formula, space group, case, theory, remark, result
Pt(111) (clean surface), -, "W atom (in C4O4W; bonded to 4 C, and to 4 Pt of the surface) of the adsorbed product of the step W(CO)5* → W(CO)4* + CO* (earlier: W(CO)6 dissociates at its bond to CO), coverage 0.94 per nm²", r2SCAN on r2SCAN+rVV10 geometries, the program warned about the relaxation's electronic state; the product may have lower forms, "Bader charge of W (ground state) 1.57 e; Bader charge of W (with the core hole, counting its charge) 1.19 e; adsorbate's gain of Bader electrons with the core hole (which overstates the charge transfer) 1.02"
TiB2, "P6/mmm, hexagonal", "additional atom of tungsten, having taken the site of one Ti, which it pushed off", r²SCAN, -, Bader charge of W 0.96 e; magnetic moment of W 0 μB; relaxation volume 20.7 Å³; shortest W-B distance 2.32 Å; shortest W-Ti distance 2.48 Å
2H-WSe2, -, "(V_W–H_i) defect complex, 2H polytype, at the measured lattice, charge +1, atom: W with 6 Se at 2.49 to 2.56 Å, 3.2 Å from the defect", r²SCAN, the ground state's spin is unsure, Bader charge of W (ground state) 1.15 e
excess W atom in non-crystalline SiO2, -, "charge 0, mean over cells", r²SCAN, a learned potential made the glass, Bader charge of W (at the start of migration) 1.25 e; net spin moment (at the start of migration) 1.5 μB; distance from W to its nearest atom (at the start of migration) 1.81 Å; strain energy of the glass (at the start of migration) 11.15 eV
2H-WS2, -, "(Nb_W–V_S) defect complex, 2H polytype, at the measured lattice, charge -1, atom: W with 5 S at 2.37 to 2.40 Å and 1 Nb at 3.05 Å, 2.4 Å from the defect", r²SCAN, -, Bader charge of W (ground state) 1.07 e; change in the Bader charge of W (from the perfect crystal) -0.29 e
Al3Ni2, "P-3m1, trigonal", "vacancy-assisted W migration, on Al's site, paired with a vacancy of Al", r²SCAN, -, Bader charge of W (in the lowest state) 0.33 e; magnetic moment of W (in the lowest state) 0 μB; relaxation volume (in the lowest state) -2.4 Å³; shortest W-Ni distance (in the lowest state) 2.41 Å; shortest W-Al distance (in the lowest state) 2.78 Å